Calculated properties

Compound & Space group & Case & observed & Functional & Result \\
\hline
Ag$_2$HgGeS$_4$ & Pc & - & Ag2HgGeS4 (orthorhombic): density 5.629 g/cm³ (calculated from X-ray cell) & DFT (r2SCAN) & density 5.53 g/cm³; energy above competing phases -9 meV/atom; cohesive energy 3.02 eV/atom \\
Sc4BSe3 & R-3m & - & - & DFT (r2SCAN) & bulk modulus 81 GPa \\
chalcopyrite lithium gallium selenide & - & - & - & derived from AMSET without the carriers' screening of phonons (r²SCAN's bands fitted to HSE06's, with spin-orbit coupling), and from the phonons' Boltzmann equation (r²SCAN+rVV10) & peak figure of merit with holes at 600 K for the lattice scaled from 300 K 0.096 \\
BaGaBi$_2$ & Cmcm & - & - & r²SCAN, from the optical spectrum & plasma energy of the free electrons 4.00 eV \\
Mg3ZnSe4 & Pmn21 & - & - & hybrid DFT (HSE06) & theoretical band gap 3.31 eV \\
Sc2SnTe4 & C2/m & - & - & hybrid DFT (HSE06) & volume 32.3 Å³ per atom \\
KBa$_4$Bi$_3$O & I4/mcm & - & - & DFT (r2SCAN) & density 5.91 g/cm³; energy above competing phases -36 meV/atom; cohesive energy 3.55 eV/atom \\
Pd$_4$GeSb & Pnma & (001)-oriented surface & - & DFT (r2SCAN) & work function 4.66 eV \\
CuCd2AlTe4 & I-42m & - & - & derived from AMSET without the carriers' screening of phonons (r²SCAN's bands fitted to HSE06's, with spin-orbit coupling), and from the phonons' Boltzmann equation (r²SCAN+rVV10) & peak figure of merit with holes at 900 K for the lattice scaled from 300 K 0.877 \\
magnesium metaborate & Pbcn & - & - & HSE06, on the structure from r²SCAN+rVV10 & electronic permittivity in HSE06 2.62 \\
cubic barium titanate & Pm$\bar{3}$m & - & BaTiO3 (P4mm): formation enthalpy -1659.8 kJ/mol (298 K) & DFT (r2SCAN) & formation energy -3.40 eV per atom \\
Fe$_5$Pt & Cmmm & (112)-oriented surface & - & DFT (r2SCAN) & surface energy 2.55 J/m² \\
GdVO$_3$ & Pnma & - & density 7.41 g/cm³ (perovskite, from unit-cell volume) & r²SCAN+U & density 7.38 g/cm³; energy above competing phases -71 meV/atom \\
TlIn5S7 & P21/m & temperature: 900, bands: hse06, carriers: holes, doping: 19 & - & strained cells' stresses (r²SCAN+rVV10) & longitudinal modulus, as AMSET was given it 82 GPa \\
CdGe2O5 & P-1 & - & - & r²SCAN's bands fitted to HSE06's (with spin-orbit coupling) & band gap of the bands used, in HSE06 with spin-orbit coupling 3.69 eV \\
Cs$_2$Rb$_2$O & Pbam & (111)-oriented surface & - & r²SCAN+rVV10 & surface energy 0.07 J/m² \\